DFT results

We ran PBEsol+D3(BJ) on HgGaAlTe3Se in P1 and found that its electron band mass is 0.16 m0.

When CsNa2SbSe2S2 in Fmm2 is calculated with LDA (remark: doubtful), the electron band mass is 0.37 m0.

We ran HSE06 on Mg2BeSTe2 in Imm2 and found that its electron band mass is 0.32 m0.

When Br4ICl3 in Imm2 is calculated with r2SCAN+D3(BJ), the electron band mass is 1.55 m0.

When Al5P2AsSb2 in R3m is calculated with LDA, the electron band mass is 0.35 m0.

We ran EV93 on Lu2TaNbO8 in P2 (remark: doubtful) and found that its electron band mass is 4.08 m0.

We ran r²SCAN on Mg3HgS2Se2 in R3m and found that its electron band mass is 0.20 m0.

When Bi2Sb2S2TeSe3 in Cm is calculated with LDA, the electron band mass is 0.55 m0.

When CdZn2Se2Te in Cmc21 is calculated with PBEsol, the electron band mass is 0.08 m0.

We ran TASK on InBr2I in C2/m and found that its electron band mass is 0.52 m0.

When ZnHfN2 in I-42d is calculated with GLLB-SC, the electron band mass is 0.48 m0.

When Sr3SSe2 in P-3m1 is calculated with LMBJ, the electron band mass is 0.46 m0.